DFT results

Calculations on bixbyite-type Fe2O3 (transition: Néel) with r2SCAN+U linear response yield a Curie-Weiss temperature by linear response of -742 K. When Fe2O3 (hematite, R-3c) is measured, the Curie-Weiss temperature is -2000 K.